Within PET-OMAD-S (machine-learned potential), the Ba-La-Al compound BaLaAl4 (P6/mmm) is found to have a C44 of 28.69 GPa and a maximum zone-centre phonon frequency ω_max of the modelled cell of 321.8 cm-1.
the Ba-Au-Bi compound BaAuBi (P63/mmc) was studied in RPBE, where its C44 equals 17.01 GPa, its Voigt-Reuss-Hill Poisson ratio ν_VRH equals 0.266, its longitudinal acoustic velocity (polycrystalline average) equals 2.740 km s⁻¹, its polycrystalline transverse sound velocity equals 1.548 km s⁻¹ and its Debye temperature Θ_D from the average sound velocity equals 156.5 K.
the Co-Pt-Ni-Cu compound CoPtNi4Cu2 (P3m1) (1/1 superlattice) was studied in PET-OMat-S (machine-learned potential), where its C44 equals 52.97 GPa, its Voigt-Reuss-Hill Poisson ratio ν_VRH equals 0.329, its longitudinal acoustic velocity (polycrystalline average) equals 5.160 km s⁻¹, its polycrystalline transverse sound velocity equals 2.607 km s⁻¹ and its Debye temperature Θ_D from the average sound velocity equals 381.3 K.
Within PET-OMat-S (machine-learned potential), Co2Ni2CuPd (P3m1) (1 + 1 superlattice) is found to have a C44 of 66.90 GPa.
Within SevenNet-0 (machine-learned potential), the bismuth ruthenium oxide BiRuO3 (R3c) (remark: doubtful: it relaxed to a cell whose proportions differ from the given one's by over 8%) is found to have a C44 of 35.06 GPa, a Voigt-Reuss-Hill Poisson ratio ν_VRH of 0.393, a longitudinal acoustic velocity (polycrystalline average) of 4.075 km s⁻¹, a polycrystalline transverse sound velocity of 1.709 km s⁻¹ and a Debye temperature Θ_D from the average sound velocity of 244.1 K.
Within GFN1-xTB (tight binding), the titanium molybdenum sulfide TiMoS4 (P-6m2) (remark: doubtful: it relaxed to a cell whose proportions differ from the given one's by over 8%) is found to have a C44 of 3.66 GPa.
Within EAM (force field), the Ti-Co-Cu compound Ti2CoCu (P4/nmm) is found to have a C44 of 80.01 GPa, a Voigt-Reuss-Hill Poisson ratio ν_VRH of 0.364, a longitudinal acoustic velocity (polycrystalline average) of 5.126 km s⁻¹, a polycrystalline transverse sound velocity of 2.368 km s⁻¹ and a Debye temperature Θ_D from the average sound velocity of 325.5 K.